{"formula": "CrBr2F", "sg": "Immm", "xc": "r2SCAN+rVV10", "volume [Å³ per atom]": 21.4}
{"formula": "YPtSn", "sg": "F-43m", "xc": "PBE", "volume [Å³ per atom]": 24.6}
{"formula": "Rb2LaUSe4", "sg": "P2/m, #10", "xc": "PBE", "volume [Å³ per atom]": 33.5}
{"formula": "Na2PtAs2", "sg": "Cmcm, #63", "xc": "r2SCAN", "volume [Å³ per atom]": 22.4}